- alpha-quartz silicon dioxide (space group #154), magnesium at the silicon position, charge -1, spin 1/2, about C1 symmetry, nucleus: O with 1 Si at 1.57 Å and 1 Mg at 1.88 Å, 2.76 Å from the atom with the most spin: r2SCAN on HSE06 geometries (remark: HSE06, which gave the structure, may spread the hole too far) ¹⁷O nuclear quadrupole coupling e²Qq/h 3.39 MHz, site spin magnetisation (Voronoi-cell integration) 0.216 electrons